| Compound | Space group | Functional | Formation energy from the elements [eV atom⁻¹] |
|---|---|---|---|
| monoclinic Cd2SbPS6 | #8 | PET-MAD-S 1.6+D3(BJ) (machine-learned potential) | -0.48 |